One impact of a neutral 15 eV Ar atom on initially clean buckled-dimer Si(100)-p(2×2) with 13.5 F atoms added per nm² (incident along the normal, aimed at a point 0.1 Å from the highest atom, which is F, on a line that passes 0.10 Å from F 1.0 Å above the top and 1.01 Å from Si 0.2 Å below the top, slab at 0 K, depths below the host's highest atom, negative above it) was studied in r2SCAN molecular dynamics (remark: the total energy wasn't well conserved; one trajectory, not a mean), where its potential energy change at 1.3 fs equals -0.01 eV, its potential energy change at 8.9 fs equals 0.14 eV, its potential energy change at 16.7 fs equals 1.88 eV, its potential energy change at 23.9 fs equals 5.89 eV, its potential energy change at 27.8 fs equals 5.20 eV and its potential energy change at 55.4 fs equals 4.64 eV. Within r2SCAN molecular dynamics, one impact of a neutral 50 eV Ar atom on α-quartz SiO<sub>2</sub>(0001) with 9.7 geminal silanols per nm² after 6.3 OH per nm² were exchanged for Cl (0° off-normal, 0 K slab, initial line of flight 1.52 Å from Cl (0.7 Å above z = 0) and 1.33 Å from O (2.2 Å below), depth z positive into the slab from the outermost host atom) (remark: the total energy wasn't well conserved; one trajectory, not a mean) is found to have a potential energy change at 441.3 fs of 12.87 eV. The recoil ejection of HfF from the surface of fluorinated monoclinic HfO<sub>2</sub>(001) (7.6 bridging F per nm²) after a further 0.9 replacements per nm² of O by 2 F (27.05 eV recoil along the outward surface normal applied to HfF as a unit, bridging ligands included, 5 Hf-O, 1 Hf-F and 1 F-Hf surface bonds, Hf 2.23 Å beneath the topmost atom, 1.06 nm² supercell, T = 0 K, single MD trajectory) was studied in r2SCAN molecular dynamics, where its potential energy change at 10.11 fs equals 2.25 eV, its potential energy change at 21.42 fs equals 4.66 eV, its potential energy change at 33.62 fs equals 6.39 eV, its potential energy change at 45.36 fs equals 7.88 eV, its potential energy change at 58.73 fs equals 8.99 eV and its potential energy change at 72.89 fs equals 9.93 eV.